Calculated properties

We ran PET-OMat-S (machine-learned potential) on orthorhombic Al1 As2 B3 P2 in Cmm2 (on the lattice of AlB3P2Sb2) and found that its lowest optical-branch frequency at the BZ center (negative for an imaginary mode) is 152.3 1/cm.

When cubic Hf1 Ir1 Mn1 Rh1 in F$\bar{4}$3m is calculated with DFT-r2SCAN, the D(E) averaged from about 0.2 eV below to about 0.2 eV above E$_F$ is 0.297 states/eV per atom, the mean magnitude of the group velocity on the Fermi surface is 4.129 10⁵ m/s, the degree of spin polarisation around E$_F$ is 45.41 % and the largest on-site spin moment is 4.162 Bohr magnetons.

We ran DFT-HSE06 on rhombohedral Co2 Cu1 In6 Pd3 in R$\bar{3}$ and found that its V/N is 19 A^3/atom.

We ran AM05 on rhombohedral Ga6 In1 Sb7 in R3m and found that its theoretical bandgap is 0.0 eV.

We ran rSCAN on cubic Ag1 Mg2 Pt1 in Fm$\bar{3}$m and found that its D(E) averaged from about 0.2 eV below to about 0.2 eV above E$_F$ is 0.294 states/eV per atom and its mean magnitude of the group velocity on the Fermi surface is 11.17 10⁵ m/s.

We ran PET-OMAD-S (machine-learned potential) on hexagonal Al3 Cu2 Sr1 in P6/mmm and found that its elastic constant C$_{44}$ is 57.61 GPa, its Poisson's ratio (Hill) is 0.231, its longitudinal sound velocity v$_l$ (polycrystalline) is 5.545 km/s, its polycrystalline transverse sound velocity is 3.279 km/s and its Debye temperature from elastic wave velocities is 415.5 K.

We ran DFT-r2SCAN on monoclinic Ba2 In3 Sn1 in Cm (on the lattice of Sr2In3Sn) and found that its room-temperature resistivity is 114 μΩ-cm.

When orthorhombic Be4 Cd1 S2 Se3 in Imm2 is calculated with DFT-HSE06, the theoretical bandgap is 3.1 eV.

When orthorhombic C1 Gd3 in Immm is calculated with DFT-PBEsol, the density ρ is 7.996 g/cm³, the average nearest-neighbor distance is 2.466 angstrom, the cell parameter a is 3.563 angstrom, the unit-cell edge length b is 5.010 angstrom, the c is 11.26 angstrom and the mean distance d$_{avg}$ of the 2 nearest atoms from the Gd site is 2.470 angstrom.

When rhombohedral Cs1 S1 Sb1 Te1 in R3m is calculated with r2SCAN+SOC, the theoretical bandgap is 1.0 eV.

We ran rVV10 on monoclinic Be2 Bi3 P1 Si2 in C2 and found that its theoretical bandgap is 0.3 eV.

When rhombohedral Pb1 Si1 Sn2 in R3m (on the lattice of Sn2GeSi) is calculated with DFT-r2SCAN, the average nearest-neighbor distance is 2.596 angstrom and the mean distance d$_{avg}$ of the 4 nearest atoms from the Pb site is 2.746 angstrom.

When RuNiGaSi in Pmmm (on the lattice of RuNiGaAl) is calculated with DFT-PBEsol, the D(E) averaged from about 0.2 eV below to about 0.2 eV above E$_F$ is 0.609 states/eV per atom, the mean magnitude of the group velocity on the Fermi surface is 3.592 10⁵ m/s, the largest on-site spin moment is 0.000 Bohr magnetons, the orientationally averaged unscreened plasma frequency is 5.093 eV and the directionally averaged resistivity–mean free path product is 8.956 10⁻¹⁶ Ω m².

We ran DFT-PBEsol on Ag2Au3Zn in P4/mmm and found that its V/N is 16 A^3/atom.

When hexagonal Cu1 Ge1 Hf1 in P6$_3$/mmc is calculated with DFT-PBEsol, the D(E) averaged from about 0.2 eV below to about 0.2 eV above E$_F$ is 0.330 states/eV per atom.

When monoclinic Ag1 Au1 Rb2 Se2 in C2/m is calculated with WC, the effective mass of electrons is 0.31 m_0.

We ran DFT-PBEsol on rhombohedral Na1 Se1 Te1 Y1 in R3m and found that its lowest optical-branch frequency at the BZ center (negative for an imaginary mode) is 105.8 1/cm, its mean electronic dielectric constant ε$_∞$ is 7.221, its n$_{avg}$ (long-wavelength limit, mean over directions) is 2.687 and its signed birefringence (n$_ε$ − n$_ω$) is -0.456.

We ran DFT-PBEsol on tetragonal Cs1 K1 Na2 Te2 in P4mm (+2.4% biaxial strain in the (110) plane) and found that its V/N is 38 A^3/atom.

When rhombohedral Cd1 Se1 Te4 Zn4 in R3m (+2.4% biaxial strain in the (10-10) plane, other dimensions held) is calculated with DFT-PBEsol, the lowest optical-branch frequency at the BZ center (negative for an imaginary mode) is 27.45 1/cm.

When cubic Ag1 As1 Ba2 in Fm$\bar{3}$m is calculated with HLE16, the signed birefringence (n$_ε$ − n$_ω$) is 0.000.

When orthorhombic Al1 Mo1 N2 Ti2 in Imm2 (at 12 GPa) is calculated with DFT-HSE06, the theoretical bandgap is 0.0 eV.

When tetragonal Ga1 Pt2 Sr1 Ti1 in I$\bar{4}$m2 is calculated with PET-MAD-S 1.6 (machine-learned potential), the bulk modulus is 101 GPa.

We ran DFT (LDA) on monoclinic As2 Au1 Ge1 in C2/m (+2% biaxial strain in the (100) plane) and found that its D(E) averaged from about 0.2 eV below to about 0.2 eV above E$_F$ is 0.320 states/eV per atom and its mean magnitude of the group velocity on the Fermi surface is 8.837 10⁵ m/s.

We ran WC on orthorhombic Al2 Ga1 In1 P4 in Amm2 (-0.5% biaxial strain in the (001) plane) and found that its theoretical bandgap is 1.3 eV.

When MnIr2Al3 in P4/mmm is calculated with DFT-PBEsol, the V/N is 13 A^3/atom.

When rhombohedral As1 Se2 Tl1 in R3m is calculated with DFT-r2SCAN, the formation energy is -0.2 eV/atom.

We ran DFT-PBEsol on tetragonal Cu4 Sn1 in I4/m (-1.6% biaxial strain in the (001) plane) and found that its lowest optical-branch frequency at the BZ center (negative for an imaginary mode) is 112.8 1/cm.

When Ge3Ga3Sb3SeS2 in P31m (+2% uniaxial strain along [11-20]) is calculated with r2SCAN+D3(BJ), the lowest optical-branch frequency at the BZ center (negative for an imaginary mode) is 55.70 1/cm.

We ran MACE-MPA-0 (machine-learned potential) on trigonal Ag2 Ca1 Se2 in P$\bar{3}$m1 and found that its lowest optical-branch frequency at the BZ center (negative for an imaginary mode) is 58.61 1/cm.

We ran HSEsol on α-PbO2-type GeO2 in Pbcn and found that its theoretical minimum vertical band gap is 3.912 eV. In the lab, GeO2 (rutile, P42/mnm) shows an optical gap of 5.35 eV (direct-allowed transition).

We ran AM05 on cubic Au1 Pt2 in Fd$\bar{3}$m (remark: doubtful) and found that its D(E) averaged from about 0.2 eV below to about 0.2 eV above E$_F$ is 0.468 states/eV per atom.

We ran DFT-HSE06 on B3 BeTe (+6.75% shear strain between [110] and [001]) and found that its theoretical bandgap is 2.3 eV. As measured, unstrained BeTe (F-43m) has a band gap of 2.8 eV.